First-principles data

crystal, space group, system, theory, remark, result
SiSe, "Cmc2_1, no. 36", "two-dimensional crystal, 3 monolayers", HSE06+D3, doubtful, conduction-band effective mass 0.21 m_0
Rb2VCl4Br2, "I4/mmm, no. 139", "(101)-oriented surface, 11.5-Å-thick slab", r2SCAN meta-GGA, -, magnetic moment 0.11 μB/atom